Computed values

r2SCAN+rVV10 predicts that W_4 cluster on the bare (0001) surface of hexagonal La2O3 (before reaction with the surface) (remark: this method missed its lab check) has a relative energy of the upright or heaped isomer with respect to the flat-lying isomer of 0.78 eV.
RPBE gives Ag_4/CoSi2(111) (bare, Si-Co-Si-terminated) (before reaction with the surface) (remark: the same calculation in r2SCAN+rVV10 missed its lab check) a relative energy of the upright or heaped isomer with respect to the flat-lying isomer of 0.08 eV.